{"compound": "CuAu-ordered Ga2AsP", "space_group": "P-4m2", "method": "GFN1-xTB (tight binding)", "mixing energy relative to GaAs and GaP in the F-43m structure [meV per atom]": -20.53}